Q: What does LDA give for AlBGa2Sb4 (P-42m)?
A: The elastic constant C44 is 47.37 GPa, the Poisson's ratio (Hill average) is 0.255, the Vickers hardness (empirical estimate) is 5.757 GPa, the longitudinal speed of sound in a polycrystal is 4.590 km/s, the transverse speed of sound in a polycrystal is 2.631 km/s and the elastic Debye temperature is 297.4 K.